triclinic K6LiAl3Ge2O12(011) surface [No. 1] / r2SCAN meta-GGA / surface energy γ 0.87 J m-2
trigonal HgMnTeO6 [No. 149] / r2SCAN meta-GGA / cell volume per atom 12.3 Å³/atom
hexagonal Nb2Fe9Ni3P7 [No. 174] / r2SCAN meta-GGA / heat of formation -0.50 eV per atom
orthorhombic Hf2O3Te [No. 54] / r2SCAN+rVV10 / crystal density 9.72 g/cm3 / ΔE vs. competing phases 62 meV per atom / cohesive energy Ec 7.15 eV per atom
orthorhombic Na2Ge2Se5 [No. 33] / r2SCAN+rVV10 / magnetic moment per atom 0.00 μB per atom
rhombohedral CaHfSb2 [No. 166] / r2SCAN meta-GGA / magnetic moment per atom 0.00 μB per atom
trigonal Pb2Hf2Ge11O30(0001) surface [No. 162], against: GaN / r2SCAN+rVV10 (remark: about 1.6 eV less on a face of like energy) / ionization potential (semilocal DFT) 9.85 eV / semilocal EA 8.26 eV
hexagonal MgZr3Al3 [No. 187] / r2SCAN meta-GGA / incompressibility 97 GPa